DFT results

Task: estimate the r²SCAN result for NdCrS3 [Pnma].
Answer: splitting between the lowest and next conduction bands at the conduction band minimum 0.68 eV, minimum VB1–VB2 splitting over states near the VBM 0.00 eV, mh* along the lightest direction 0.36 m0, effective hole mass mh* along the direction of largest mass 2.54 m0, absolute VBM offset between spin channels 0.00 eV and splitting between the top two valence bands at the VBM 0.25 eV

Task: estimate the r2SCAN+U result for Tl2CoMnO6 [P21/c].
Answer: splitting between the lowest and next conduction bands at the conduction band minimum 1.04 eV, minimum VB1–VB2 splitting over states near the VBM 0.00 eV, mh* along the lightest direction 0.83 m0, effective hole mass mh* along the direction of largest mass 11.2 m0, absolute VBM offset between spin channels 0.17 eV and splitting between the top two valence bands at the VBM 0.14 eV

Q: What does r²SCAN give for NaHf(CN2)N [Cmme]?
A: The splitting between the lowest and next conduction bands at the conduction band minimum is 1.71 eV, the minimum VB1–VB2 splitting over states near the VBM is 0.77 eV, the mh* along the lightest direction is 0.31 m0, the effective hole mass mh* along the direction of largest mass is 6.62 m0, the absolute VBM offset between spin channels is 0.00 eV and the splitting between the top two valence bands at the VBM is 0.86 eV.

Q: What does r²SCAN give for Ag2HgGeS4 [I-42m]?
A: The splitting between the lowest and next conduction bands at the conduction band minimum is 2.55 eV, the minimum VB1–VB2 splitting over states near the VBM is 0.00 eV, the mh* along the lightest direction is 0.92 m0, the effective hole mass mh* along the direction of largest mass is 0.99 m0, the absolute VBM offset between spin channels is 0.00 eV and the splitting between the top two valence bands at the VBM is 0.00 eV.

Q: What does r2SCAN+rVV10 give for monoclinic NaSbS2?
A: The splitting between the lowest and next conduction bands at the conduction band minimum is 0.14 eV, the minimum VB1–VB2 splitting over states near the VBM is 0.82 eV, the mh* along the lightest direction is 0.23 m0, the effective hole mass mh* along the direction of largest mass is 0.84 m0, the absolute VBM offset between spin channels is 0.00 eV and the splitting between the top two valence bands at the VBM is 0.90 eV.

Task: estimate the r²SCAN result for Ba2PbTiO6 [Fm-3m].
Answer: splitting between the lowest and next conduction bands at the conduction band minimum 1.68 eV, minimum VB1–VB2 splitting over states near the VBM 0.00 eV, mh* along the lightest direction 2.02 m0, effective hole mass mh* along the direction of largest mass 2.02 m0, absolute VBM offset between spin channels 0.00 eV and splitting between the top two valence bands at the VBM 0.00 eV

Q: What does r²SCAN give for TlInF6 [R-3] (remark: or more)?
A: The splitting between the lowest and next conduction bands at the conduction band minimum is 5.00 eV and the closest approach in energy of the next band to the lowest conduction band in the vicinity of the CBM is 5.00 eV.

Task: estimate the r²SCAN result for GeSi2O6 [P212121].
Answer: splitting between the lowest and next conduction bands at the conduction band minimum 0.16 eV, minimum VB1–VB2 splitting over states near the VBM 0.00 eV, mh* along the lightest direction 2.71 m0, absolute VBM offset between spin channels 0.00 eV and splitting between the top two valence bands at the VBM 0.00 eV